First-principles data

| Crystal | Symmetry | Theory | Result |
|---|---|---|---|
| Y2Cu2O5 | C2/m | DFT-r2SCAN | root-mean-square displacement of Y along one axis at 298 K 0.079 Å; root-mean-square displacement of Cu along one axis at 298 K 0.074 Å; root-mean-square displacement of O along one axis at 298 K 0.098 Å |
| SrAlON | Pca2_1 | DFT-r2SCAN | root-mean-square displacement of Sr along one axis at 298 K 0.101 Å; root-mean-square displacement of Al along one axis at 298 K 0.067 Å; root-mean-square displacement of O along one axis at 298 K 0.105 Å; root-mean-square displacement of N along one axis at 298 K 0.082 Å |
| CaSn2O5 | Cmcm | DFT-r2SCAN | root-mean-square displacement of Ca along one axis at 298 K 0.076 Å; root-mean-square displacement of Sn along one axis at 298 K 0.064 Å; root-mean-square displacement of O along one axis at 298 K 0.093 Å |
| YGaIrO6 | P-31c | DFT-r2SCAN | root-mean-square displacement of Y along one axis at 298 K 0.073 Å; root-mean-square displacement of Ga along one axis at 298 K 0.070 Å; root-mean-square displacement of Ir along one axis at 298 K 0.057 Å; root-mean-square displacement of O along one axis at 298 K 0.080 Å |
| Ba2MnAs2 | Ibam | r²SCAN+rVV10 | root-mean-square displacement of Ba along one axis at 298 K 0.112 Å; root-mean-square displacement of Mn along one axis at 298 K 0.105 Å; root-mean-square displacement of As along one axis at 298 K 0.107 Å |
| RbAuBr2Cl2 | C2/c | r²SCAN+rVV10 | root-mean-square displacement of Rb along one axis at 298 K 0.189 Å; root-mean-square displacement of Au along one axis at 298 K 0.147 Å; root-mean-square displacement of Br along one axis at 298 K 0.179 Å; root-mean-square displacement of Cl along one axis at 298 K 0.181 Å |
| alpha-Be3N2 | - | DFT-r2SCAN | root-mean-square displacement of Be along one axis at 298 K 0.065 Å; root-mean-square displacement of N along one axis at 298 K 0.053 Å |
| Ba5P9 | Fdd2 | r²SCAN+rVV10 | root-mean-square displacement of Ba along one axis at 298 K 0.120 Å; root-mean-square displacement of P along one axis at 298 K 0.128 Å |